Calculated properties

Q: What does r²SCAN-D4//ωB97X-D3(BJ) give for the gas-phase dissociative ionization e⁻ + SiMeF → SiF⁺ + CH3 + 2 e⁻ (remark: not checked against measurements)?
A: The thermodynamic energy threshold E_thr at 0 K is 10.56 eV.

Q: What does PBE0-D3(BJ)//ωB97X-D3(BJ) give for the gas-phase dissociative electron attachment e⁻ + RuF2Cl2 → RuF2Cl⁻ + Cl (remark: not checked against measurements; a ground state's spin is unsure)?
A: The thermodynamic energy threshold E_thr at 0 K is -0.77 eV.

Task: estimate the r²SCAN-D4//ωB97X-D3(BJ) result for the gas-phase dissociative electron attachment e⁻ + MoCp(OMe)2 → MoCp(OMe) + OCH3⁻ (remark: not checked against measurements).
Answer: thermodynamic energy threshold E_thr at 0 K 1.80 eV

Q: What does PBE0-D3(BJ)//ωB97X-D3(BJ) give for the gas-phase dissociative electron attachment e⁻ + ZrCl(OMe)3 → ZrCl(OMe)2 + OCH3⁻ (remark: not checked against measurements)?
A: The thermodynamic energy threshold E_thr at 0 K is 3.32 eV.

Q: What does ωB97M-V//ωB97X-D3(BJ) give for the gas-phase DEA channel CuCl(py) + e⁻ → CuCl⁻ + py (py: pyridine) (remark: not checked against measurements)?
A: The thermodynamic energy threshold E_thr at 0 K is 0.56 eV.

Task: estimate the ωB97M-V//ωB97X-D3(BJ) result for the gas-phase dissociative ionization e⁻ + CoMe(CO) → CoMe + CO⁺ + 2 e⁻ (remark: not checked against measurements; the double hybrid and the other functionals disagree).
Answer: thermodynamic energy threshold E_thr at 0 K 15.41 eV

Q: What does r²SCAN-D4//ωB97X-D3(BJ) give for dissociative electron attachment to gas-phase Ge(OH)3 producing Ge(OH)2⁻ and OH (remark: not checked against measurements)?
A: The thermodynamic energy threshold E_thr at 0 K is 1.99 eV.

Task: estimate the r²SCAN-D4//ωB97X-D3(BJ) result for the gas-phase dissociative electron attachment e⁻ + GeH3(NHMe) → GeH2(NHMe) + H⁻ (remark: not checked against measurements).
Answer: thermodynamic energy threshold E_thr at 0 K 2.55 eV